r²SCAN run on LaCuAl4Si2 (P4/mmm) finished: logarithmic mean energy of the phonons that couple in r2SCAN = 13.3 meV, London penetration depth without defects in r2SCAN = 67 nm, coherence length without defects in r2SCAN = 250 nm, spread of the superconducting gap over the Fermi surface in r2SCAN = 55 %, product of λ and the phonons' mean square energy in r2SCAN = 299 meV²
r²SCAN run on LiCuH3 (Pm-3m) finished: logarithmic mean energy of the phonons that couple in r2SCAN = 58.1 meV, London penetration depth without defects in r2SCAN = 40 nm, coherence length without defects in r2SCAN = 43 nm, spread of the superconducting gap over the Fermi surface in r2SCAN = 20 %, product of λ and the phonons' mean square energy in r2SCAN = 5755 meV²